Computed values

ordered Mg0.2Cd0.8O (space group #82) was studied in r2SCAN, where its valence-band hole effective mass within the ab plane equals 2.3 m₀ and its hole effective mass along the c axis equals 2.3 m₀.

Within r2SCAN+rVV10, C14H14CdN6O3S2 (space group #15) is found to have a hole effective mass along the c axis of 7.2 m₀ and an effective mass of holes in the b direction of 31 m₀.

C2H10AlB5N2O10 (space group #7) was studied in r2SCAN+rVV10, where its mh* normal to the bc plane equals 32 m₀.

Within r2SCAN, Tl3NpBr2F6 (space group P-3m1) is found to have a valence-band hole effective mass within the ab plane of 0.72 m₀ and a hole effective mass along the c axis of 0.36 m₀.

Within r2SCAN, BiYSiO5 (space group #61) is found to have a hole effective mass along a of 5.7 m₀, an effective mass of holes in the b direction of 13 m₀ and a hole effective mass along the c axis of 14 m₀.

Within r2SCAN, YBiO3 (space group C2/m) is found to have a hole mass 3° off the c-axis of 1.9 m₀, an effective mass of holes in the b direction of 1.9 m₀ and a m* of holes at 3° from the normal to (100) of 8.6 m₀.

Within r2SCAN, HgLiRbF6 (space group #149) is found to have a valence-band hole effective mass within the ab plane of 19 m₀.

Ac2PuO6 (space group Pnnm) was studied in r2SCAN, where its hole effective mass along a equals 2.5 m₀ and its effective mass of holes in the b direction equals 9.7 m₀.

Within r2SCAN+U, NiZnY2O6 (space group #148) is found to have a valence-band hole effective mass within the ab plane of 1.9 m₀ and a hole effective mass along the c axis of 1.6 m₀.

strontium tantalum oxynitride (SrTaO2N) (space group #40) was studied in r2SCAN, where its hole effective mass along a equals 0.67 m₀, its effective mass of holes in the b direction equals 0.98 m₀ and its hole effective mass along the c axis equals 35 m₀.

Tl4Tb3ErS8 (space group R-3m) was studied in r2SCAN+rVV10, where its valence-band hole effective mass within the ab plane equals 0.59 m₀ and its hole effective mass along the c axis equals 0.20 m₀.

DyLa2Cs3S6 (space group #12) was studied in r2SCAN+rVV10, where its hole effective mass along a equals 1.2 m₀, its effective mass of holes in the b direction equals 1.2 m₀ and its effective mass of holes along c* equals 3.3 m₀.

Al2AuCuO4 (space group #187) was studied in r2SCAN, where its valence-band hole effective mass within the ab plane equals 0.58 m₀ and its hole effective mass along the c axis equals 7.4 m₀.

W2Bi3SbO12 (space group #1) was studied in r2SCAN, where its m* of holes at 7° from the normal to (100) equals 2.2 m₀, its hole mass mh at 7° off the b-axis equals 4.5 m₀ and its mh at 2° to the (001) plane normal equals 19 m₀.

Within r2SCAN+rVV10, ZnTe (space group P-3m1) is found to have a valence-band hole effective mass within the ab plane of 0.62 m₀ and a hole effective mass along the c axis of 1.8 m₀. Experimentally, ZnTe (phase not stated) has a hole mass of 0.6 m_e (directional geometric average mass) and a hole mass of 0.6 m_e (300 K, zincblende and wurtzite not distinguished).

Rb2Nb3O5Cl7 (space group C2/c) was studied in r2SCAN, where its effective mass of holes in the b direction equals 3.3 m₀ and its hole effective mass along the c axis equals 3.8 m₀.

Within r2SCAN+rVV10, TiP2O6F2 (space group #147) is found to have a valence-band hole effective mass within the ab plane of 4.5 m₀ and a hole effective mass along the c axis of 29 m₀.

Pb5S2Br6 (space group #12) was studied in r2SCAN+rVV10, where its hole effective mass along a equals 0.88 m₀, its effective mass of holes in the b direction equals 1.9 m₀ and its effective mass of holes along c* equals 36 m₀.

GaSiTe3 (space group #162) was studied in r2SCAN+rVV10, where its valence-band hole effective mass within the ab plane equals 0.36 m₀ and its hole effective mass along the c axis equals 1.2 m₀.

C21H17N (space group #2) was studied in r2SCAN+rVV10, where its hole mass mh at 3° off the b-axis equals 14 m₀.

Within r2SCAN, Nb3NpRb2O12 (space group #166) is found to have a valence-band hole effective mass within the ab plane of 4.0 m₀ and a hole effective mass along the c axis of 1.9 m₀.

Within r2SCAN+rVV10, DyTb2Tl3Te6 (space group #12) is found to have an effective mass of holes along c* of 0.16 m₀, a hole effective mass along a of 0.27 m₀ and an effective mass of holes in the b direction of 0.27 m₀.

Within r2SCAN+U+rVV10, MnAg2KBr6 (space group #1) is found to have a hole effective mass along a direction 2° from [110] of 0.73 m₀, a hole effective mass along a direction 19° from [1−10] of 12 m₀ and a hole mass 16° off the c-axis of 38 m₀.

Within r2SCAN, K2Te4O9 (space group #14) is found to have an effective mass of holes in the b direction of 2.0 m₀, a hole mass 2° off the c-axis of 2.9 m₀ and a m* of holes at 2° from the normal to (100) of 34 m₀.